- Li2AgB2 (R-3m): r²SCAN Fermi-level density of states projected onto boron p orbitals 0.091 per eV per atom of any kind
- LaRe₂B₂ (lanthanum rhenium boride) (Fddd, #70): r²SCAN Fermi-level density of states projected onto boron p orbitals 0.046 per eV per atom of any kind
- CsRbB₁₁C (P4mm, #99): r²SCAN Fermi-level density of states projected onto boron p orbitals 0.148 per eV per atom of any kind
- Re₇B₃ (rhenium boride) (P6₃mc, #186): r²SCAN Fermi-level density of states projected onto boron p orbitals 0.013 per eV per atom of any kind
- RuB₂ (ruthenium boride) (Pmmn, #59): r²SCAN Fermi-level density of states projected onto boron p orbitals 0.060 per eV per atom of any kind